Computed values

Within PBEsol, with HSE06's band energies, tetragonal NaLiTe (space group P4/nmm, tetragonal) (carriers: electrons) is found to have an acoustic-mode share of the resistance to electron transport, to the nearest 5 percent of 0.0 % and an electron density-of-states effective mass (HSE06) of 0.75 m_e. LiSmS2 (space group R-3m) (carriers: both) was studied in PBEsol, with HSE06's band energies, where its acoustic-mode share of the resistance to electron transport, to the nearest 5 percent equals 0.0 %, its electron density-of-states effective mass (HSE06) equals 1.10 m_e, its μ$_h$ (best axis, full matrix elements) equals 40 cm²/Vs, its basal-plane hole mobility (tetragonal, trigonal or hexagonal crystal) equals 9 cm²/Vs, its c-axis hole mobility (tetragonal, trigonal or hexagonal crystal) equals 40 cm²/Vs and its hole weighted mobility μ$_w$ (mobility × DOS mass^(3/2)) equals 45 cm²/Vs. hexagonal RbInO$_2$ (space group P6$_3$/mmc, hexagonal) (carriers: electrons) was studied in PBEsol, with HSE06's band energies, where its acoustic-mode share of the resistance to electron transport, to the nearest 5 percent equals 0.0 % and its electron density-of-states effective mass (HSE06) equals 0.30 m_e. Within PBEsol, with HSE06's band energies, trigonal Pb$_2$TeI$_2$ (space group P$\bar{3}$m1, trigonal) (carriers: electrons) is found to have an acoustic-mode share of the resistance to electron transport, to the nearest 5 percent of 0.0 % and an electron density-of-states effective mass (HSE06) of 0.29 m_e. Within PBEsol, with HSE06's band energies, tetragonal BeNH (space group P4/nmm, tetragonal) (carriers: electrons) is found to have an acoustic-mode share of the resistance to electron transport, to the nearest 5 percent of 50 % and an electron density-of-states effective mass (HSE06) of 0.51 m_e. rhombohedral K$_3$Au$_3$Sb$_2$ (space group R$\bar{3}$m, rhombohedral) (carriers: electrons) was studied in PBEsol, with HSE06's band energies, where its acoustic-mode share of the resistance to electron transport, to the nearest 5 percent equals 0.0 % and its electron density-of-states effective mass (HSE06) equals 0.46 m_e.